r2SCAN run on TaRuCu3Pt (R3m) finished: K0 = 232 GPa